Computed values

a free-standing (111) film of 5 cation layers cut from cubic P-43m HfO2, with 2 × (O replaced by NH) on each face per 44 Å² cell
functional: r2SCAN on r2SCAN+rVV10 geometries
remark: not checked against measurements; the film left that phase as it relaxed, and what it became depends on the search; the bare film was held to its symmetry
substitution energy relative to the clean slab, per O replaced by NH, with NH3 as reactant and H2O as by-product (negative if exothermic): 0.872 eV

unsupported 6-cation-layer ZrO2 (001) slab cleaved from the centrosymmetric orthorhombic Pbcn phase, planes indexed using lattice constants 5.0, 5.6, 5.2 Å, after adsorption of 2 H2O on each face of the 28 Å² cell
functional: HSE06 on r2SCAN+rVV10 geometries
remark: the same calculation in r2SCAN+rVV10 missed its lab check; the Pbcn crystal isn't quite a minimum; it may have no barrier to the lower form; rough, as the bare film leaves this phase; only metastable
mean H2O uptake energy per molecule, relative to the adsorbate-free film (negative if downhill): -1.447 eV